First-principles data

| crystal | symmetry | method | remark | mixing enthalpy with respect to Pm Mn3FeB4 and Pm Re3FeB4 [meV per atom] |
|---|---|---|---|---|
| FeReMn2B4 | No. 6 | AM05 | doubtful: it includes the strain energy of another functional's geometry | 7.536 |